Computed values

BaCaFeN2 (C2/m) by r2SCAN (remark: not the ground state) => shortest nearest-neighbor distance 1.833 Å
Pb4SSe3 (C2/m) by r2SCAN => shortest nearest-neighbor distance 3.011 Å
Fe2Pd5Pt2 (C2/m) by PBEsol => shortest nearest-neighbor distance 2.656 Å
CaF4Mg (C2/c) by HSE06 => shortest nearest-neighbor distance 1.933 Å